Computed values

Compound	Space group	Case	Functional	Remark	Result
tetragonal HfTaAu intermetallic	P4/nmm, No. 129	-	LAK	-	electronic density of states near the Fermi level (within about 0.2 eV) 0.715 states/eV per atom
tetragonal SrScRu2Ge2 (strontium scandium ruthenium germanide)	P4mm, No. 99	-	HSE06	-	electronic density of states near the Fermi level (within about 0.2 eV) 0.404 states/eV per atom
trigonal Ru3AgNi2 intermetallic	P3m1, No. 156	-	BEEF-vdW	-	electronic density of states near the Fermi level (within about 0.2 eV) 1.158 states/eV per atom; spin polarization around the Fermi energy -41.18 %; largest atomic spin magnetic moment 0.504 Bohr magnetons
rhombohedral GaAuBi2 intermetallic	R3m, No. 160	-	WC	-	electronic density of states near the Fermi level (within about 0.2 eV) 0.533 states/eV per atom; average Fermi velocity 5.885 10⁵ m/s
Cu2ZnSnSe3Te	Cm	-1.2% biaxial strain in the (001) plane	TM	-	electronic density of states near the Fermi level (within about 0.2 eV) 0.050 states/eV per atom
rock-salt ZrC	Fm-3m, No. 225	-	LDA	-	electronic density of states near the Fermi level (within about 0.2 eV) 0.151 states/eV per atom; average Fermi velocity 5.625 10⁵ m/s; Drude plasma energy ħω_p averaged over directions 3.220 eV; ρ0λ averaged over transport directions 30.49 10⁻¹⁶ Ω m²
CrB-type YSi	Cmcm	-	WC	-	electronic density of states near the Fermi level (within about 0.2 eV) 0.529 states/eV per atom; average Fermi velocity 4.343 10⁵ m/s
tetragonal La3ZnN (lanthanum zinc nitride)	P4/mmm, No. 123	-	LDA	-	electronic density of states near the Fermi level (within about 0.2 eV) 0.814 states/eV per atom
trigonal MgIr2Sn2 intermetallic	P-3m1, No. 164	under biaxial strain of +1.5% in the (11-20) plane, other dimensions fixed	HSE06	-	electronic density of states near the Fermi level (within about 0.2 eV) 0.323 states/eV per atom; ΔE vs. the undeformed cell 9.030 meV per atom; mean biaxial stress (tension positive) 4.884 GPa
tetragonal CaMgAu2 intermetallic	P4/mmm, No. 123	-	r2SCAN	-	electronic density of states near the Fermi level (within about 0.2 eV) 0.391 states/eV per atom; average Fermi velocity 8.385 10⁵ m/s; Drude plasma energy ħω_p averaged over directions 7.131 eV; Drude plasma frequency for light polarized in the basal plane 7.100 eV; ħω_p,c 7.192 eV; ρ0λ averaged over transport directions 10.13 10⁻¹⁶ Ω m²
SnMoS3Te	P3m1	at 4 GPa	SCAN+rVV10	doubtful	electronic density of states near the Fermi level (within about 0.2 eV) 0.388 states/eV per atom
VS	P-6m2	on the lattice of NbS	rSCAN	-	electronic density of states near the Fermi level (within about 0.2 eV) 0.994 states/eV per atom; average Fermi velocity 2.815 10⁵ m/s
Heusler AlNi2V	-	-	AM05	-	electronic density of states near the Fermi level (within about 0.2 eV) 0.973 states/eV per atom; average Fermi velocity 2.277 10⁵ m/s
tetragonal BiCuOTe	P4/nmm, No. 129	uniaxial strain ∥ [100]: +1.5%, transverse dimensions constant	r2SCAN+SOC	-	electronic density of states near the Fermi level (within about 0.2 eV) 0.114 states/eV per atom
cubic Y3SiC	Pm-3m, No. 221	-	OFR2	-	electronic density of states near the Fermi level (within about 0.2 eV) 0.425 states/eV per atom
cubic Mg4LaY intermetallic	F-43m, No. 216	under biaxial strain of -4.5% in the (110) plane, other dimensions fixed	HSE06	-	electronic density of states near the Fermi level (within about 0.2 eV) 0.726 states/eV per atom; ΔE vs. the undeformed cell 36.42 meV per atom; mean biaxial stress (tension positive) -5.189 GPa